- alpha-FeF3, transition: Néel: r2SCAN+U disordered spins Néel temperature in the mean-field approximation from disordered local moments 529 K
- SnNi2Ac2 [Immm]: r²SCAN incompressibility 65 GPa